Crystal  Space group  Case  Method  Result
Mo3TiSi2C6  P3m1, no. 156  -0.75% uniaxial strain along [0001]  MACE-MPA-0 (machine-learned potential)  volume 12.0 Å³ per atom
Al3RuMn2  P4/mmm, no. 123  -  DFT-HSE06  net magnetic moment 1.29 μB per atom
Ir2ZrSc  P4/mmm, no. 123  -  DFT (LDA)  formation energy -0.93 eV per atom
Al4ZrSc  F-43m, no. 216  -  DFT-HSE06  lowest optical phonon at the zone centre (negative if imaginary) 167.8 cm⁻¹